First-principles data

crystal & system & method & remark & result \\
\hline
bare anatase-phase TiO$_{2}$ (101) substrate & surface Ti atom (bonded to 5 O, and to Cl of the adsorbate; 0.8 Å below the adsorbate-free surface's top heavy atom) beside intact adsorbed SiMe3Cl, coverage = 0.86/nm2 & r²SCAN ΔSCF on r²SCAN+rVV10 geometries & its lab check passed, but had no case like this; its calibration, in a metal, may not carry over; at best metastable, as a reacted form is lower; less sure for a transition metal in a compound & BE(Ti 2p3/2) relative to E$_{vac}$ of the surface prior to adsorption (single-line experimental calibration) 463.34 eV \\
bare TiN(100) & Ti atom (in C9H21O3Ti; bonded to 3 O, and to N of the surface) of the adsorbed product of the step Ti(OiPr)4 → Ti(OiPr)3* + OiPr*, coverage 0.86 per nm² & r²SCAN ΔSCF on r²SCAN+rVV10 geometries & its lab check passed, but had no case like this; not fully relaxed in its magnetic state; its calibration, in a metal, may not carry over; the product may have lower forms; less sure for a transition metal in a compound & Ti 2p3/2 BE (vs. E$_{F}$, one-point calibration to experiment) 454.71 eV \\